DFT results

ScNbCo4 (F-43m, #216) (+2% biaxial strain in the (110) plane, other dimensions held) was studied in AM05, where its density of states N(E) averaged over approximately EF ± 0.2 eV equals 1.364 states/eV per atom.
HfV3N4 (Pmm2, #25) was studied in r²SCAN, where its density of states N(E) averaged over approximately EF ± 0.2 eV equals 0.513 states/eV per atom.
Ti2TaSi6 (C222, #21) was studied in rSCAN, where its density of states N(E) averaged over approximately EF ± 0.2 eV equals 0.280 states/eV per atom.
SrPAs (Cmcm, #63) was studied in r²SCAN (remark: doubtful), where its density of states N(E) averaged over approximately EF ± 0.2 eV equals 0.259 states/eV per atom.
InAlAsBi (Pmmn, #59) was studied in GGA-PBEsol (remark: doubtful: the cells may differ in a second way, such as a distortion that only some of them made, so their differences needn't come from the stated change), where its density of states N(E) averaged over approximately EF ± 0.2 eV equals 0.343 states/eV per atom.
Within r²SCAN, RuCu3 (P-6m2, #187) is found to have a density of states N(E) averaged over approximately EF ± 0.2 eV of 0.717 states/eV per atom, a ħω_p (directional average) of 6.746 eV, an intraband plasma energy for polarisation parallel to the basal plane of 7.372 eV, a bare c-axis plasma frequency ωp,c of 5.276 eV, a directionally averaged resistivity–mean free path product of 6.636 10⁻¹⁶ Ω m² and a ρ0λ within the basal plane of 5.376 10⁻¹⁶ Ω m².
Within r2SCAN+rVV10, LaZn2Al2 (I4/mmm) is found to have a density of states N(E) averaged over approximately EF ± 0.2 eV of 0.283 states/eV per atom.
CaTiCu2 (P4/mmm) was studied in GGA-PBEsol, where its density of states N(E) averaged over approximately EF ± 0.2 eV equals 0.960 states/eV per atom, its average Fermi velocity equals 2.590 10⁵ m/s, its spin polarization near the Fermi level equals 18.33 %, its Hill shear modulus equals 34.87 GPa, its aggregate Young's modulus Y (VRH) equals 91.14 GPa and its elastic modulus C11 equals 109.3 GPa.
Co2FeGa (P4/mmm, #123) was studied in BLYP, where its density of states N(E) averaged over approximately EF ± 0.2 eV equals 0.462 states/eV per atom, its average Fermi velocity equals 3.535 10⁵ m/s, its spin polarization near the Fermi level equals 4.93 % and its maximum local spin moment equals 2.772 μ_B.
Rb2NbCl6 (Fm-3m, #225) was studied in r²SCAN, where its density of states N(E) averaged over approximately EF ± 0.2 eV equals 1.187 states/eV per atom.
Within PBEsol+SOC, YNiO3 (R-3c, #167) is found to have a density of states N(E) averaged over approximately EF ± 0.2 eV of 0.399 states/eV per atom.
Nb2Ti2CN2 (Imm2, #44) (on the lattice of Nb2Mo2CN2) was studied in optB86b-vdW, where its density of states N(E) averaged over approximately EF ± 0.2 eV equals 0.489 states/eV per atom.
YZrTe (P4/nmm, #129) was studied in LDA, where its density of states N(E) averaged over approximately EF ± 0.2 eV equals 0.545 states/eV per atom.
Within rVV10, Ti2InN (R-3m) is found to have a density of states N(E) averaged over approximately EF ± 0.2 eV of 0.682 states/eV per atom and an average Fermi velocity of 2.325 10⁵ m/s.
Within SOGGA, LaGa3 (Pmmn) is found to have a density of states N(E) averaged over approximately EF ± 0.2 eV of 0.271 states/eV per atom.
Within r²SCAN, ZrGa2 (P6/mmm, #191) (+4.5% shear strain between [0001] and [11-20]) is found to have a density of states N(E) averaged over approximately EF ± 0.2 eV of 0.173 states/eV per atom, an E(ε) − E(0) of 9.403 meV/atom and a shear stress component of 3.786 GPa.